First-principles data

With SCAN, we obtain for cubic perovskite potassium manganese trichloride a directional harmonic mean hole mass ⟨1/mh*⟩⁻¹ of 1.307 mₑ and a maximum local spin moment of 4.372 Bohr magnetons. Measurements on KMnCl3 (β, Pnma) find an ordered moment of 3.78 μB (for Mn, spiral magnetic structure). Calculations on CaZnPH (P63mc) with MS-B86bl yield a directional harmonic mean hole mass ⟨1/mh*⟩⁻¹ of 0.443 mₑ. With SCAN, we obtain for Al8N2AsP3Sb2 (C2) a directional harmonic mean hole mass ⟨1/mh*⟩⁻¹ of 0.921 mₑ. With rVV10, we obtain for C7H8S (P21) a directional harmonic mean hole mass ⟨1/mh*⟩⁻¹ of 6.272 mₑ. Calculations on titanite-type CaGe2O5 (C2/c) (under an applied pressure of 16 GPa) with DFT (PBEsol) yield a directional harmonic mean hole mass ⟨1/mh*⟩⁻¹ of 2.694 mₑ and a median optical transition energy E_med of 10.30 eV. Calculations on NaZrPO5 (C2/c) with DFT (r2SCAN) (remark: doubtful) yield a directional harmonic mean hole mass ⟨1/mh*⟩⁻¹ of 0.864 mₑ. Calculations on Pb4H6Cl10Si4 (P-1) (-3.6% uniaxial strain along [100], other dimensions held) with r2SCAN+D3(BJ) (remark: doubtful) yield a directional harmonic mean hole mass ⟨1/mh*⟩⁻¹ of 4.803 mₑ. With TASK, we obtain for ordered PbCdS1.5Se0.5 (Pmm2) a directional harmonic mean hole mass ⟨1/mh*⟩⁻¹ of 0.863 mₑ. With DFT (r2SCAN), we obtain for elemental silicon (C2/m) a directional harmonic mean hole mass ⟨1/mh*⟩⁻¹ of 0.248 mₑ. In the lab, Si (Fd-3m) shows a hole mass of 0.49 m_e (300 K). With hybrid DFT (HSE06), we obtain for BaPbHf2O6 (Fm-3m) (remark: doubtful) a directional harmonic mean hole mass ⟨1/mh*⟩⁻¹ of 1.466 mₑ. Calculations on a two-dimensional crystal of ordered Sb2S1.5Se1.5 (under an in-plane biaxial strain of +4%) with DFT (PBEsol) yield a directional harmonic mean hole mass ⟨1/mh*⟩⁻¹ of 0.402 mₑ, an energy difference ΔE with respect to the unstrained lattice of 12.61 meV per atom and an avg. in-plane σ2D (tension > 0) of 1.315 N/m. With MGGAC, we obtain for Rb2GeClBr5 (I4mm) (+2.4% isotropic strain within the (001) plane) (remark: doubtful) a directional harmonic mean hole mass ⟨1/mh*⟩⁻¹ of 1.521 mₑ.